When thermal (plasma-free) ALD of Co on Co(0001), CoH(PF3)4 + O2 chemistry (doses: 10 Pa for 2 s then 100 Pa for 10 s, with 5 s purges) is calculated with a mean-field microkinetic model on optB88-vdW//rev-vdW-DF2 (worse than guessing on published processes) (remark: this model missed its lab check; unlimited, CVD-like growth from an endless supply of gas, with solid Co3O4 favoured), the net Co atom uptake per ALD cycle at 100 °C is 0.18 atoms/nm².